DFT results

compound, symmetry, system, method, result
BaMgPH, No. 186, -2% (0001) biaxial strain, PET-OMAD-S+D3(BJ) (machine-learned potential), volume 21 A^3/atom
Cu2OSe, No. 9, -, DFT-LDA, calculated band gap Eg 0.0 eV